First-principles data

r²SCAN+rVV10 predicts that ordered Bi2S0.5Se0.5Te2 (space group R3m, No. 160) has a formation energy from the elements of -0.33 eV/atom.

DFT-r2SCAN gives ordered In0.75Ga0.25P0.75Sb0.25 (space group Cm, No. 8) (+1.5% uniaxial deformation along [010]) an a-axis length of 13.91 Å, a lattice parameter b of 4.263 Å, a lattice parameter c of 7.279 Å, a crystal density of 4.915 g/cm³, an average nearest-neighbor distance of 2.518 Å and a d_min(P–first shell) of 2.385 Å.

DFT-r2SCAN predicts that ordered Mg0.25Cd0.25Zn0.25Hg0.25Te (space group Pmm2, No. 25) has an average electron effective mass of 0.10 m0.

LC-ωPBE predicts that arsenic(V) chloride (space group P2_1/c, No. 14) (constrained to the SbCl5 lattice) has a calculated min. direct gap of 8.155 eV.